[r2SCAN meta-GGA] CrRu3 (Pmmn), (100) surface, 8.4 Å film: density of states within about 0.2 eV of the Fermi level = 1.035 states/eV per atom
[r2SCAN meta-GGA] BaSr2Ga2Si2, (010) slab, around 12 Å in thickness, indices relative to the ordered structure's axes: density of states within about 0.2 eV of the Fermi level = 0.487 states/eV per atom
[PBEsol+D3] SrAuP (No. 187), (11-20)-oriented surface, 10.6 Å thick layer: density of states within about 0.2 eV of the Fermi level = 0.134 states/eV per atom
[r2SCAN meta-GGA] ZrPd3 (No. 139): density of states within about 0.2 eV of the Fermi level = 0.345 states/eV per atom, mean Fermi velocity = 5.373 10⁵ m/s
[r²SCAN+rVV10] TiTa2Ru5Al2 (No. 123): density of states within about 0.2 eV of the Fermi level = 0.271 states/eV per atom
[r2SCAN meta-GGA] RhSn4 (No. 68): density of states within about 0.2 eV of the Fermi level = 0.338 states/eV per atom
[DFT (PBEsol)] LuFe4Ge2 (No. 136), (1 0 0)-oriented surface, 3.5 Å thick layer: density of states within about 0.2 eV of the Fermi level = 0.794 states/eV per atom, spin polarisation near the Fermi level = -10.18 %, largest spin moment on one atom = 2.424 μB
[rMS-RPBEl] SrLaCoH6 (No. 216), (1 1 0)-oriented surface, 5.1 Å thick layer: density of states within about 0.2 eV of the Fermi level = 0.246 states/eV per atom, spin polarisation near the Fermi level = 99.73 %, largest spin moment on one atom = 0.788 μB
[r2SCAN meta-GGA] wolframite-type FeMoO4 (P2/c), (110) surface, 10.7 Å film (remark: doubtful): density of states within about 0.2 eV of the Fermi level = 0.428 states/eV per atom, spin polarisation near the Fermi level = -59.12 %, largest spin moment on one atom = 3.889 μB
[r2SCAN meta-GGA] Au4Cu4Sn (I4/m), (001) surface, 8.7 Å film (remark: doubtful): density of states within about 0.2 eV of the Fermi level = 0.314 states/eV per atom
[BLYP] MoSi2 (molybdenum disilicide) (No. 62), (0 0 1)-oriented surface, 12.5 Å thick layer: density of states within about 0.2 eV of the Fermi level = 0.218 states/eV per atom
[DFT (PBEsol)] La3Ni4Ga2 (No. 12), (0 1 0)-oriented surface, 8.4 Å thick layer: density of states within about 0.2 eV of the Fermi level = 0.832 states/eV per atom
[BLYP] CsCo2S2 (No. 139): density of states within about 0.2 eV of the Fermi level = 0.974 states/eV per atom, spin polarisation near the Fermi level = -18.88 %, largest spin moment on one atom = 1.676 μB
[DFT (PBEsol)] RuPt4Pd3 (No. 139): density of states within about 0.2 eV of the Fermi level = 1.530 states/eV per atom, shear modulus (Hill average) = 93.95 GPa, Young's modulus (Hill average) = 251.8 GPa, elastic constant C11 = 351.8 GPa, elastic constant C12 = 225.4 GPa, elastic constant C13 = 216.8 GPa
[HSE06 hybrid DFT] PtCu2Al (No. 216), (1 1 0)-oriented surface, 8.4 Å thick layer (remark: doubtful): density of states within about 0.2 eV of the Fermi level = 0.230 states/eV per atom
[SOGGA] AuInSb (No. 156), (11-20)-oriented surface, 10.1 Å thick layer: density of states within about 0.2 eV of the Fermi level = 0.516 states/eV per atom
[r2SCAN meta-GGA] HfTa5W6 (No. 71), (0 0 1)-oriented surface, 6.8 Å thick layer: density of states within about 0.2 eV of the Fermi level = 0.980 states/eV per atom
[r2SCAN meta-GGA] CrAu8 (I4/mmm), (110) surface, 12.2 Å film: density of states within about 0.2 eV of the Fermi level = 0.318 states/eV per atom, spin polarisation near the Fermi level = 14.63 %, largest spin moment on one atom = 3.945 μB
[HSE06 hybrid DFT] ZrRhCuIn (F-43m), (110) surface, 11.3 Å film: density of states within about 0.2 eV of the Fermi level = 0.462 states/eV per atom
[rev-vdW-DF2] tetragonal cesium superoxide, (0 0 1)-oriented surface, 7.1 Å thick layer: density of states within about 0.2 eV of the Fermi level = 2.381 states/eV per atom
[BEEF-vdW] Au3Ag2In2 (No. 12), (1 0 0)-oriented surface, 17.7 Å thick layer: density of states within about 0.2 eV of the Fermi level = 0.320 states/eV per atom
[HSE06 hybrid DFT] Nb3B4 (No. 71), (0 1 0)-oriented surface, 8.2 Å thick layer: density of states within about 0.2 eV of the Fermi level = 0.391 states/eV per atom
[DFT-LDA] K2NiF4-type potassium tetrafluorocobaltate(II): density of states within about 0.2 eV of the Fermi level = 0.638 states/eV per atom, spin polarisation near the Fermi level = -97.20 %, largest spin moment on one atom = 2.632 μB
[vdW-DF3-opt1] YScPd2Ga2 (P-3m1), (11-20) surface, 8.8 Å film: density of states within about 0.2 eV of the Fermi level = 0.863 states/eV per atom